Computed values

We ran DFT (r2SCAN) on the (01-12) Al4CaCo2Si3 surface (space group P-3m1) (no spin) and found that its surface energy is 1.18 J/m².
When the (001) As2HRb2Ti2 surface (space group I4/mmm) is calculated with r2SCAN+rVV10, the surface energy is 0.08 J/m².
We ran r2SCAN+rVV10 on the (103) surface of beta-BaZn2As2 (space group I4/mmm) and found that its surface energy is 0.61 J/m².
When the (10-11) surface of Mg2Sn (space group P-62m) is calculated with DFT (r2SCAN), the surface energy is 0.62 J/m².
We ran DFT (r2SCAN) on the (114) BaGa2Si2 surface (space group I4/mmm) and found that its surface energy is 0.53 J/m².
We ran DFT (r2SCAN) on the (110) CuLi2Sn surface (space group F-43m) and found that its surface energy is 0.85 J/m².
When the (110) Heusler Rh2SnZr surface is calculated with DFT (r2SCAN), the surface energy is 1.29 J/m².
We ran DFT (r2SCAN) on the (20-21) IrSnZr surface (space group P-62m) and found that its surface energy is 1.54 J/m².
We ran DFT-PBE on the (101) PtV8 surface (space group I4/mmm) and found that its surface energy is 2.63 J/m².
When the (100) Ir4Sn4Sr3 surface (space group I-43m) is calculated with DFT-PBE, the surface energy is 1.11 J/m².
We ran r2SCAN+rVV10 on the (100) Ba2C6Th surface (space group P21/c) and found that its surface energy is 0.52 J/m².
We ran DFT (r2SCAN) on the (001) CuNdOSe surface (space group P4/nmm) (remark: may be polar) and found that its surface energy is 1.64 J/m².